## nitrogen substituting for oxygen together with added hydrogen near the amorphous Al2O3/amorphous InGaZnO4 interface, d_int = 2.7 Å (in a-InGaZnO4, from interface #2)
HISS results
remark: one site in one model; includes a wider rearrangement of the stack; an unsure charge correction; its depth differs with its charge; not checked against measurements
passivation reaction energy (negative if exothermic) exchanging atoms with H2 molecules (Fermi level at mid-gap of amorphous InGaZnO4): -2.21 eV

## titanium substituting for gallium together with added hydrogen near the amorphous HfO2/amorphous InGa3Zn2O8 interface, d_int = 3.0 Å (in a-InGa3Zn2O8, from interface #1)
HSE06 results
remark: one site in one model; includes a wider rearrangement of the stack; not checked against measurements
passivation reaction energy (negative if exothermic) exchanging atoms with H2 molecules (Fermi level at mid-gap of amorphous InGa3Zn2O8): -2.14 eV

## a Si vacancy with added 3 H near the interface of HfO2/SiO2 on Si0.75Ge0.25(001) strained to Si, 3.1 Å into the Si0.75Ge0.25 from interface 1, the upper (001) face of Si0.75Ge0.25 against SiO2
r2SCAN results
remark: one site in one model; the defect moves or rebonds away from this site; an unsure charge correction; not checked against measurements
passivation reaction energy (negative if exothermic) exchanging atoms with H2 molecules (Fermi level at mid-gap of Si0.75Ge0.25): 1.85 eV

## regular Si-Si bond with added 2 H near the interface of SiO2 on Si(001) (model 2), at a depth of 1.9 Å in the Si from interface 1
HISS results
remark: one site in one model; the defect moves or rebonds away from this site; not checked against measurements
passivation reaction energy (negative if exothermic) exchanging atoms with H2 molecules (Fermi level at mid-gap of Si): -0.26 eV

## N on Si's site with added H near the interface of Al2O3 on Si(001), 3.5 Å into the Si from interface 1, the upper (001) face of Si against Al2O3
HISS results
remark: one site in one model; the passivant doesn't stay bonded at the defect; not checked against measurements
passivation reaction energy (negative if exothermic) exchanging atoms with H2 molecules (Fermi level at mid-gap of Si): -0.84 eV

## near-interfacial V_O defect with one H atom added, a-Al2O3 on a-InGaZn4O7, d_int = 0.4 Å (in a-Al2O3, from interface #2)
HSE06 results
remark: one site in one model; a nearby site is lower; a lower state of another sort isn't counted; includes a wider rearrangement of the stack; an unsure charge correction; a lower structure may be missing; the passivant doesn't stay bonded at the defect; not checked against measurements
passivation reaction energy (negative if exothermic) exchanging atoms with H2 molecules (Fermi level at mid-gap of amorphous InGaZn4O7): -2.95 eV

## N dangling bond (backed by two Si) with added H near the interface of nitrided SiO2 on Si0.75Ge0.25(110) strained to Si, Si0.75Ge0.25 side of interface 2, d = 0.2 Å
r2SCAN results
remark: one site in one model; the defect moves or rebonds away from this site; a lower structure may be missing; the same calculation in HSE06 missed its lab check
passivation reaction energy (negative if exothermic) exchanging atoms with H2 molecules (Fermi level at mid-gap of Si0.75Ge0.25): -1.04 eV

## V_O–H complex near the a-SiO2/a-InGaZnO4 interface, model 2, d_int = 1.7 Å (in a-SiO2, from interface #1)
HSE06 results
remark: one site in one model; includes a wider rearrangement of the stack; the passivant doesn't stay bonded at the defect; an unsure charge correction; not checked against measurements
passivation reaction energy (negative if exothermic) exchanging atoms with H2 molecules (Fermi level at mid-gap of amorphous InGaZnO4): -2.44 eV

## near-interfacial V_O defect with one H atom added, a-Al2O3 on a-SiO2, d_int = 1.2 Å (in a-Al2O3, from interface #1)
HSE06 results
remark: one site in one model; a nearby site is lower; a lower state of another sort isn't counted; includes a wider rearrangement of the stack; a lower structure may be missing; not checked against measurements
passivation reaction energy (negative if exothermic) exchanging atoms with H2 molecules (Fermi level at mid-gap of amorphous Al2O3): -0.32 eV

## defect complex V_O + 2 H near the heterointerface of an amorphous HfO2 film on amorphous In3GaZn2O8, d_int = 0.1 Å (in a-HfO2, from interface #1)
HSE06 results
remark: one site in one model; a lower structure may be missing; the passivant doesn't stay bonded at the defect; a nearby site is lower; a lower state of another sort isn't counted; not checked against measurements
passivation reaction energy (negative if exothermic) exchanging atoms with H2 molecules (Fermi level at mid-gap of amorphous In3GaZn2O8): -2.78 eV

## Al on In's site with added H near the interface of amorphous Al2O3 on bixbyite In2O3(001), 3.7 Å into the bixbyite In2O3 from interface 1
HSE06 results
remark: one site in one model; not checked against measurements
passivation reaction energy (negative if exothermic) exchanging atoms with H2 molecules (Fermi level at mid-gap of bixbyite In2O3): -1.64 eV

## near-interfacial V_O defect with one H atom added, a-HfO2 on a-SiO2, d_int = 1.2 Å (in a-HfO2, from interface #1)
HSE06 results
remark: one site in one model; a nearby site is lower; a lower state of another sort isn't counted; a lower structure may be missing; the passivant doesn't stay bonded at the defect; includes a wider rearrangement of the stack; not checked against measurements
passivation reaction energy (negative if exothermic) exchanging atoms with H2 molecules (Fermi level at mid-gap of amorphous HfO2): -0.76 eV

## near-interfacial N-DB (backed by 2 Si, H added) in the Si2N2O/Si(001) stack, d_int = 0.4 Å (in a-Si2N2O, from interface #1)
HISS results
remark: one site in one model; a lower structure may be missing; not checked against measurements
passivation reaction energy (negative if exothermic) exchanging atoms with H2 molecules (Fermi level at mid-gap of Si): -0.81 eV

## N dangling bond (backed by two Si) with added H near the interface of SiO2 on Si3N4, d_int = 6.0 Å (in a-Si3N4, from interface #2)
HISS results
remark: one site in one model; a lower structure may be missing; not checked against measurements
passivation reaction energy (negative if exothermic) exchanging atoms with H2 molecules (Fermi level at mid-gap of amorphous Si3N4): -2.02 eV

## O vacancy with added H near the interface of orthorhombic Hf0.5Zr0.5O2(100) on amorphous SiO2, in orthorhombic Hf0.5Zr0.5O2, 0.7 Å from interface 1
r2SCAN results
remark: one site in one model; the passivant doesn't stay bonded at the defect; includes a wider rearrangement of the stack; its depth differs with its charge; not checked against measurements
passivation reaction energy (negative if exothermic) exchanging atoms with H2 molecules (Fermi level at mid-gap of orthorhombic Hf0.5Zr0.5O2): -0.87 eV

## defect complex V_O + 2 H near the heterointerface of an amorphous Al2O3 film on amorphous In3GaZn2O8, d_int = 2.6 Å (in a-In3GaZn2O8, from interface #1)
HISS results
remark: one site in one model; the defect moves or rebonds away from this site; a lower structure may be missing; the passivant doesn't stay bonded at the defect; an unsure charge correction; not checked against measurements
passivation reaction energy (negative if exothermic) exchanging atoms with H2 molecules (Fermi level at mid-gap of amorphous In3GaZn2O8): -3.44 eV